Crystal & System & Method & Remark & ω$_{max}$ of H (harmonic) [cm-1] & Bader charge of H [e] \\
\hline
hydrogen interstitial defect in a-In-Zn-O, In/Zn = 5/1 & charge -1, with H bonded to In at 1.85 Å, In at 1.88 Å, and 2.62 Å from the nearest O & r²SCAN & a learned potential made the glass; this method's wavenumbers just missed their lab check & 1684 & -0.46 \\
oxygen vacancy occupied by one hydrogen atom in low-density amorphous InGaZnO$_{4}$ (ρ = 5.53 g/cm³) & charge +1, with H bonded to In at 1.94 Å, In at 1.97 Å, and 2.66 Å from the nearest O & r²SCAN & a learned potential made the glass; this method's wavenumbers just missed their lab check & 1129 & -0.47 \\
O vacancy occupied by a single H atom in amorphous In-Ga-Zn-O (In:Ga:Zn = 1:4:1) & charge +1, with H bonded to Ga at 1.58 Å, and 2.69 Å from the nearest O & r²SCAN & a learned potential made the glass; this method's wavenumbers just missed their lab check & 1814 & -0.43 \\
an O vacancy holding one H in amorphous In-Zn oxide (In:Zn = 2:1) & charge +1, with H bonded to Zn at 1.62 Å, Zn at 1.72 Å, and 2.60 Å from the nearest O & r²SCAN & a learned potential made the glass; this method's wavenumbers just missed their lab check & 1628 & -0.43 \\
single H trapped at an O vacancy in amorphous In–Zn–O with an In:Zn cation ratio of 1:3 & charge -1, with H bonded to Zn at 1.62 Å, Zn at 1.87 Å, In at 2.32 Å, and 2.47 Å from the nearest O & r²SCAN & a learned potential made the glass; this method's wavenumbers just missed their lab check & 1643 & -0.49 \\
an O vacancy holding one H in amorphous Ga-Zn oxide (Ga:Zn = 2:1) & charge -1, with H bonded to Ga at 1.63 Å, Zn at 1.75 Å, and 2.62 Å from the nearest O & r²SCAN & a learned potential made the glass; this method's wavenumbers just missed their lab check & 1699 & -0.42 \\
hydrogen interstitial defect in a-In-Ga-O, In/Ga = 1/2 & charge -1, with H bonded to Ga at 1.52 Å, Ga at 1.89 Å, and 2.31 Å from the nearest O & r²SCAN & a learned potential made the glass; this method's wavenumbers just missed their lab check & 2132 & -0.42 \\
a-In-Ga-Zn-O (In:Ga:Zn = 2:3:1) containing an H_i defect & charge -1, with H bonded to Ga at 1.78 Å, In at 1.99 Å, and 2.46 Å from the nearest O & r²SCAN & a learned potential made the glass; this method's wavenumbers just missed their lab check & 1201 & -0.46 \\
an O vacancy holding one H in amorphous In-Ga oxide (In:Ga = 1:1) & charge +1, with H bonded to Ga at 1.67 Å, In at 2.13 Å, and 2.69 Å from the nearest O & r²SCAN & a learned potential made the glass; this method's wavenumbers just missed their lab check & 1502 & -0.46 \\
single H trapped at an O vacancy in amorphous In–Ga–O with an In:Ga cation ratio of 3:1 & charge +1, with H bonded to In at 1.73 Å, In at 2.09 Å, and 2.39 Å from the nearest O & r²SCAN & a learned potential made the glass; this method's wavenumbers just missed their lab check & 1800 & -0.39 \\
a-In-Ga-Zn-O (In:Ga:Zn = 5:1:6) containing an H_i defect & charge -1, with H bonded to In at 1.87 Å, In at 1.90 Å, and 2.52 Å from the nearest O & r²SCAN & a learned potential made the glass; this method's wavenumbers just missed their lab check & 1676 & -0.47 \\
O vacancy occupied by a single H atom in amorphous In-Ga-Zn-O (In:Ga:Zn = 2:1:1) & charge -1, with H bonded to In at 1.74 Å, and 2.55 Å from the nearest O & r²SCAN & a learned potential made the glass; this method's wavenumbers just missed their lab check & 1722 & -0.36 \\